formula  system  functional  remark  result
Si(100)-2×1 with the dangling bond of every dimer atom saturated by one F  etch step (*Si)2(*SiF)CF → the surface without it + CF2(g) (CF2 leaving, with its neighbour's F; C in place of the reacting Si atom), computational cell spanning 1.18 nm² in the surface plane  r2SCAN+rVV10  for the first to leave a perfect terrace  change in the cell's outward dipole (after the step, with any gaseous product gone, from the surface before the step) 0.19 e Å
amorphous SiO2 with a surface OH concentration of 4.1 × 10¹⁴ cm⁻²  etch step (*O)3SiF + PF5(g) → (*O)2SiF2 + *OPF4 (PF5 breaking the Si-O back bond), site: Si, initial bonds: F 1.56 Å, O 1.61 Å, O 1.62 Å, O 1.63 Å, bond broken: 1.61 Å, cell area: 1.45 nm²  r2SCAN+rVV10  one patch of a glass that a learned potential made; one site of one small amorphous model; the surface is metastable, as it has a lower form  change in the cell's outward dipole (with the products adsorbed, from the surface before the step) 0.02 e Å